Computed values

1. Ag7NbS6 (space group Pc, monoclinic): HSE06 hybrid DFT ε_inf 6.44, lowest Γ-point optical vibrational wavenumber -12 1/cm, ω_max(Γ) with LO–TO splitting 434 1/cm
2. (2-1-13)-oriented In3SnO6 surface (space group R3, rhombohedral): r2SCAN meta-GGA γ_surf 0.42 J/m²
3. SrMo2O7 (space group C2/c): r2SCAN meta-GGA mean atomic volume 28.7 Å3/atom
4. LiInO2 (space group I41/amd, tetragonal): r2SCAN meta-GGA Fröhlich αe 1.68, large-polaron binding energy Ep (electrons) 109.4 meV, effective mass of the large electron polaron 0.419 mₑ, hole Fröhlich coupling constant α 4.16, Fröhlich polaron binding energy for holes 278.5 meV, average energy of the polar LO modes 64 meV
5. (2-1-13)-oriented LuCu6Ta7O22 surface (space group R-3, rhombohedral): r²SCAN+U γ_surf 1.14 J/m²
6. MgAs4 (space group P41212), temperature: 300, bands: hse06, carriers: holes, doping: 19: AMSET without the carriers' screening of phonons (r²SCAN's bands fitted to HSE06's, with spin-orbit coupling) Seebeck coefficient calculated with AMSET at 300 K and a hole concentration of 10¹⁹ cm⁻³ 384 μV/K, (S²σ)_max for hole doping (AMSET, T = 300 K) 19.4 μW/(cm K²), (S²σ)_max for hole doping along the highest-PF axis (AMSET, T = 300 K) 20.9 μW/(cm K²), best-to-worst-axis S²σ ratio at 300 K from AMSET, at the hole concentration that maximises the best-axis S²σ 1.3, figure of merit zT at 300 K and optimal hole doping, using an assumed value of κl 0.35
7. (110)-oriented CaSnTe2 surface (space group P4/mmm, tetragonal): r²SCAN+rVV10 ionization potential 4.05 eV
8. La3Cu3P4 (space group I-43d): DFT (PBEsol) B0 97 GPa